r2SCAN+rVV10 predicts that HfWSe4 (space group P-3m1) has a mass per unit volume of 8.258 g/cm3, an average nearest-neighbor distance of 2.603 Å, a lattice constant a of 3.571 Å, a unit-cell parameter c of 24.69 Å and an avg. NN distance at the W site (6 neighbors) of 2.575 Å.
LAK gives TiSn3S7Se (space group R3m) (+2% uniaxial strain along [0001], other dimensions held) a calculated band gap of 1.02 eV.
DFT-PBEsol predicts that intermetallic TiNb3Co7Al (space group R3m) has a volume of 12.4 Å³ per atom.
WC predicts that MnRu4Ge3 (manganese ruthenium germanide) (space group I4/mmm) has a mean density of states in a window of roughly ±0.4 eV centred on EF of 0.470 states/eV per atom and a largest local magnetic moment (spin contribution) of 2.987 μB.